Simulation summary

CrSeBr (space group P3m1), sheet, 2 layers / DFT-HSE06 / calculated VBM–CBM gap 1.9 eV
Hf₂Ni₂Au (space group P4/mbm, no. 127) / DFT-r2SCAN / calculated VBM–CBM gap 0.0 eV
Pd₄Ge (space group Cmmm, no. 65), (100) surface, 4.0-Å-thick slab / rev-vdW-DF2 (remark: doubtful) / density of states within about 0.2 eV of the Fermi energy 0.736 states/eV per atom
Nb₂WTiC₄ (space group R3m, no. 160), (112̄0) surface, 6.2-Å-thick slab / DFT-r2SCAN / nearest-neighbor distance averaged over all atoms 2.069 angstrom / film thickness measured between the outermost atomic centers 4.726 angstrom / shortest interatomic distance d_min 1.993 angstrom